First-principles data

Task: estimate the PBE+D3(BJ) result for AgAlCl2Br2 (Cm).
Answer: harmonic mean of the directional hole effective masses 1.553 m₀

Q: What does PBE give for Mg6ZnS7 (R-3m, rhombohedral) (under uniaxial strain of +1.5% in the [0001] direction, other dimensions fixed)?
A: The harmonic mean of the directional hole effective masses is 1.015 m₀, the strain-induced change in total energy is 1.720 meV atom⁻¹ and the uniaxial normal stress (compression negative) is 2.175 GPa.

Task: estimate the GLLB-SC result for B2Te3 (R-3c).
Answer: harmonic mean of the directional hole effective masses 0.351 m₀

Task: estimate the PBE result for a two-dimensional crystal of GaS (strained +3% along both in-plane axes) (remark: doubtful).
Answer: harmonic mean of the directional hole effective masses 2.107 m₀

Q: What does LDA give for Pb2MgSe2Te (P-3m1) (+1.6% uniaxial strain along [0001]) (remark: doubtful: the gap is so narrow that the bands may be inverted)?
A: The harmonic mean of the directional hole effective masses is 0.223 m₀.

Task: estimate the revPBE result for ZrSi3C4 (P3m1, trigonal).
Answer: harmonic mean of the directional hole effective masses 2.099 m₀

Task: estimate the PBEsol result for a two-dimensional crystal of HfZrSe4.
Answer: harmonic mean of the directional hole effective masses 0.161 m₀

Q: What does TPSS give for Li2SnMoO6 (R-3, rhombohedral)?
A: The harmonic mean of the directional hole effective masses is 1.781 m₀.

Task: estimate the r2SCAN+D3(BJ)-ATM result for SbI3Cl8 (P-1, triclinic) (remark: doubtful).
Answer: harmonic mean of the directional hole effective masses 3.567 m₀

Task: estimate the r2SCAN+SOC result for LaOH (Fddd, orthorhombic) (external pressure of 3 GPa) (remark: doubtful).
Answer: harmonic mean of the directional hole effective masses 1.170 m₀

Q: What does r2SCAN give for ZrSnO4 (C2, monoclinic) (+1.5% biaxial strain in (001), no Poisson relaxation) (remark: doubtful: a control may not isolate what it is meant to, or may not be quite as described)?
A: The harmonic mean of the directional hole effective masses is 3.528 m₀, the strain-induced change in total energy is 0.257 meV atom⁻¹ and the ⟨σ∥⟩ (tension positive) is 0.329 GPa.

Q: What does GLLB-SC give for Bi2Te2Se (R3m, rhombohedral)?
A: The harmonic mean of the directional hole effective masses is 0.119 m₀.

Q: What does r2SCAN+rVV10 give for Sr2HfSnO6 (Fm-3m, cubic)?
A: The harmonic mean of the directional hole effective masses is 1.202 m₀.

Task: estimate the PBE result for InAl4P5 (R3m, rhombohedral) (uniaxial strain ∥ [0001]: -0.5%).
Answer: harmonic mean of the directional hole effective masses 0.391 m₀

Q: What does PBE give for HfZr3O8 (P-42m, tetragonal) (remark: doubtful)?
A: The harmonic mean of the directional hole effective masses is 1.518 m₀.

Q: What does r2SCAN give for La4Y2O9 (C2/m, monoclinic) (-2.25% biaxial strain in (001), no Poisson relaxation)?
A: The harmonic mean of the directional hole effective masses is 1.616 m₀, the strain-induced change in total energy is 16.84 meV atom⁻¹ and the ⟨σ∥⟩ (tension positive) is -7.822 GPa.